First-principles data

When the (0001) surface of Fe6Ga (R-3m) (17.1 Å film) is calculated with r2SCAN+rVV10 (remark: doubtful), the electron spin polarization in an energy window around EF is -21.05 %. We ran HSE06+D3(BJ) on an ultrathin sheet of AuI (C2/m) (2-layer) and found that its calculated band gap Eg is 2.43 eV.